DFT results

Task: estimate the scalar-relativistic ωB97M-V result for the boron–lutetium neutral-atom pair in isolation (lowest electronic state found, relative to the separate atoms) (remark: not checked against measurements).
Answer: interatomic potential energy U(r) at r = 1 Å 38.99 eV, interatomic potential energy U(r) at r = 1.1 Å 23.68 eV, interatomic potential energy U(r) at r = 1.2 Å 14.66 eV, interatomic potential energy U(r) at r = 1.3 Å 9.250 eV, interatomic potential energy U(r) at r = 1.4 Å 5.853 eV and interatomic potential energy U(r) at r = 1.5 Å 3.620 eV

Task: estimate the r²SCAN ΔSCF on r²SCAN+rVV10 geometries result for an O atom (bonded to 2 H, and to Si of the surface; donating an H bond to O) of intact adsorbed H2O on amorphous SiO2 after drying, with 1.4 free OH/nm² and exposed, strained Si centers (coverage 0.69 per nm²) (remark: not checked against measurements; one small patch, and a learned potential made the glass; the surface is metastable, as it has a lower form; at best metastable, as a reacted form is lower).
Answer: O 1s binding energy shift relative to O bonded to 2 H in gas-phase H2O 1.77 eV, initial-state contribution to the O 1s core-level shift relative to O bonded to 2 H in gas-phase H2O 3.44 eV and O 1s final-state shift (screening part only) vs. O bonded to 2 H in H2O(g) -1.67 eV

Q: What does detailed balance with unit sticking on optB88-vdW//rev-vdW-DF2 give for RhCp(CO)2 adsorbed on Rh(211) (remark: the same calculation in rev-vdW-DF2 missed its lab check on binding energies; a bond is so stretched that an adsorbate may be little more than its pieces)?
A: The base-10 logarithm of the desorption rate constant in s⁻¹ at 200 °C is -31.0, the base-10 logarithm of the desorption rate constant in s⁻¹ at 300 °C is -22.3 and the base-10 logarithm of the desorption rate constant in s⁻¹ at 400 °C is -16.3.

Q: What does scalar-relativistic PBE0 give for the arsenic–rhenium neutral-atom pair in isolation (lowest electronic state found, relative to the separate atoms) (remark: not checked against measurements; lacks spin-orbit coupling, which matters here)?
A: The interatomic potential energy U(r) at r = 1.6 Å is 9.335 eV, the interatomic potential energy U(r) at r = 1.8 Å is 0.852 eV, the interatomic potential energy U(r) at r = 2 Å is -2.039 eV and the interatomic potential energy U(r) at r = 2.2 Å is -2.530 eV.

Q: What does RPBE//r²SCAN+rVV10 give for the etch step *Al + *OH + HF(g) + NH3(g) → *Al-F + H2O(g) + NH3(g) (HF turning OH into H2O, with NH3 as the proton's relay) on AlN(0001) face with θ_OH = 3/4 and θ_H2O = 1/4 on the topmost Al sites (1.00 nm² cell) (remark: not checked against measurements; a barrierless path may exist; a better way to the gas may need less; a higher saddle may lie on the way; other bonds change too; the polar slab has an unscreened field; the saddle covers only a later part of the step; the surface is metastable, as it has a lower form)?
A: The max(E_later − E_earlier) over all pairs of states on the reaction pathway, desorption included is 0.95 eV.

Task: estimate the ωB97M-V/SMD//B3LYP-D4 result for the second transition state in the aqueous cleavage of the Si-N bond of Si(OH)3-NH2 (a cluster model of silicon nitride) by acid hydrolysis with H3O⁺ (3 further explicit waters, etchant at 1 mol/L, associative path; at this point: H transfer).
Answer: Wiberg bond index of the Si–N bond to the leaving group 0.44, IAO atomic charge at the Si centre 1.87 e and net atomic charge of the leaving N from IAO population analysis -0.76 e

Task: estimate the CCSD(T)//ωB97X-D3(BJ) result for the gas-phase oxidative addition of NH3 to PtCl2(CO)2 to form PtH(NH2)Cl2(CO)2 (remark: the same calculation in ωB97M-V missed its lab check on transition metals' reaction enthalpies).
Answer: enthalpy of reaction at 298 K 154.6 kJ mol⁻¹

Task: estimate the r²SCAN-D4//ωB97X-D3(BJ) result for gas-phase Co(SiCl3)(CO) fragmentation yielding Co(CO) and SiCl3 (remark: not checked against measurements).
Answer: D_0 2.75 eV

Task: estimate the r2SCAN result for an O atom (bonded to 3 In and 1 Ga; 3.89 Å from the defect) at interstitial H (charge +1; as a hydroxyl; nearest metals Ga at 2.4 Å, In at 2.5 Å, Zn at 2.6 Å, In at 2.6 Å and Zn at 3.0 Å) in non-crystalline In–Ga–Zn oxide with [In]:[Ga]:[Zn] = 2:1:1 (remark: such values missed their lab check; a learned potential made the glass).
Answer: nuclear quadrupole coupling constant C_Q of ¹⁷O 1.89 MHz and quadrupolar asymmetry parameter η_Q 0.79

Task: estimate the scalar-relativistic LDA result for an isolated pair of neutral Ga and Au atoms (lowest electronic state found, classical scattering by the repulsive part of the potential, by centre-of-mass energy) (remark: not checked against measurements).
Answer: momentum-transfer cross section at 100 eV 4.66 Å², momentum-transfer cross section at 300 eV 3.05 Å², momentum-transfer cross section at 1000 eV 1.72 Å² and momentum-transfer cross section at 3000 eV 0.961 Å²

Q: What does r²SCAN+rVV10 give for H on S's site in free-standing monolayer 1T-PtS2 (remark: not checked against measurements)?
A: The formation energy for q = 0, chemical potentials from H2 gas and α-S is 2.00 eV.

Q: What does HSE06+rVV10 on r²SCAN+rVV10 geometries give for a single V adatom on freestanding graphene with a divacancy passivated by 4 H atoms, one per edge atom (remark: the same calculation in r2SCAN+rVV10 missed its lab check)?
A: The binding strength at the deepest site, measured from the isolated atom (positive if bound) is 1.70 eV, the E_TS − E_free atom for penetration through the sheet is -0.96 eV, the energy at the most stable site relative to an adatom on the pristine sheet is -0.94 eV and the energy at the top of the pass-through path measured from the adatom state on the pristine monolayer is -0.20 eV.

Q: What does ωB97M-V/C-PCM//B3LYP-D4 give for Si-Br bond scission by NH3 in the halogen-etched Si model cluster Si(SiH3)3-Br in water (3 further explicit waters, etchant at 1 mol/L, associative path) (remark: this method missed its lab check)?
A: The Gibbs energy of activation at 25 °C taken as the largest increase from the reactants or any preceding minimum is 46.6 kJ mol⁻¹ and the log10 of the Eyring rate constant per bond (s⁻¹) at 25 °C and 1 M etchant is 4.6.

Task: estimate the r²SCAN+rVV10 result for antipolar orthorhombic (Pbca) Hf0.5Zr0.5O2 with Gd on 6.25% of the cation sites and compensating vacancies on 1.56% of the O sites (clamped to the polar phase's (111) plane at +3% biaxial strain, in its own lowest orientation, one quasi-random Hf15Zr15Gd2O63 cell) (remark: not checked against measurements).
Answer: film energy relative to the polar orthorhombic phase (Pca2_1) film -13.5 meV per formula unit

Q: What does rev-vdW-DF2 give for Ru(cymene)(chd) adsorbed on Ru(0001) precovered with 3.8 NH per nm² (1.59 nm² cell, chd: 1,3-cyclohexadiene, cymene: p-cymene) (remark: this method missed its lab check on clean surfaces; it binds differently on the clean surface)?
A: The ΔE_ads relative to the clean surface (positive = weaker adsorption) is 0.75 eV.

Q: What does rev-vdW-DF2 give for CH3CH2CH adsorbed on Si-terminated TiSi(210) (axes b < c < a)?
A: The net QTAIM charge on the adsorbate is -1.14 e, the work function change upon adsorption at one adsorbate per 0.97 nm² is -0.51 eV and the highest-frequency harmonic mode of the adsorbate is 3017 cm-1.